Formula	System	Method	Remark	Result
oxygen vacancy after NH addition in the near-interface region of an all-amorphous SiO₂-on-InGaZnO₄ stack (model #2)	a-InGaZnO₄ side of interface 1, d = 6.6 Å	HISS	one site in one model; shallow levels aren't counted; the passivant doesn't stay bonded at the defect	stable defect charge at EF − EV = 0, with EV that of a-InGaZnO₄ 2 e; equilibrium charge state at EF = EC in a-InGaZnO₄ 0.00 e
dissociative electron attachment to gas-phase SiH₂(py) yielding H⁻ and SiH(py)	py: pyridine	PBE0-D3(BJ)//ωB97X-D3(BJ)	not checked against measurements	Eth (thermochemical, 0 K) 2.28 eV
gas-phase protolysis WH2Cp2 + HCl → WH2CpCl + CpH	-	PBE0-D3(BJ)//ωB97X-D3(BJ)	the same calculation in ωB97M-V missed its lab check on activation energies; the saddle lies below the separated products; a far lower saddle may exist	H(TS) − H(separated reactants) at 298 K on the singlet (S = 0) surface 100.4 kJ mol⁻¹
amorphous Si3N4 with 4.3 NH2 and 4.3 NH per nm²	C atom (in CO; bonded to O, and to N and Si of the surface) of reacted CO (inserted into a surface Si-N bond), coverage 0.86 per nm²	HSE06 ΔSCF on r2SCAN+rVV10 geometries	its lab check passed, but had no case like this; one small patch, and a learned potential made the glass; the surface is metastable, as it has a lower form; other products may be lower; less sure, as electrons probably drifted into a level that the hole pulls down	carbon 1s ionisation energy referred to the adsorbate-free surface's vacuum level after calibration against a single measured line 290.80 eV